{"compound": "Ti2InN3", "space_group": "P-3m1", "system": "(10-10) surface, 10.6 Å film", "method": "SevenNet-0 (machine-learned potential)", "surface energy [J/m²]": 1.03}
{"compound": "CoFe", "space_group": "Cmmm", "system": "(100) surface, 8.5 Å film", "method": "EAM (force field)", "surface energy [J/m²]": 2.00}
{"compound": "CoCu₅(001) surface", "space_group": "P2/m, No. 10", "system": "6.2 Å thick film", "method": "r2SCAN", "remark": "doubtful: it includes the strain energy of another functional's geometry", "surface energy [J/m²]": 1.56}
{"compound": "K₄OI₂(100) surface", "space_group": "I4/mmm, No. 139", "system": "5.4 Å thick film", "method": "MACE-MPA-0 (machine-learned potential)", "surface energy [J/m²]": 0.17}
{"compound": "Zr₃Al(111) surface", "space_group": "Pm3̄m, No. 221", "system": "10.1 Å thick film", "method": "PET-OMAD-S (machine-learned potential)", "surface energy [J/m²]": 1.66}
{"compound": "CaCuP(112̄0) surface", "space_group": "P6₃/mmc, No. 194", "system": "6.0 Å thick film", "method": "r2SCAN", "surface energy [J/m²]": 1.27}
{"compound": "Ta₃B₄(010) surface", "space_group": "Immm, No. 71", "system": "4.9 Å thick film", "method": "PBE", "remark": "doubtful: it includes the strain energy of another functional's geometry", "surface energy [J/m²]": 3.76}
{"compound": "ordered In₀.₈Al₀.₂As(010) surface", "space_group": "Cm, No. 8", "system": "8.6 Å thick film", "method": "PBEsol", "remark": "doubtful: it includes the strain energy of another functional's geometry", "surface energy [J/m²]": 0.57}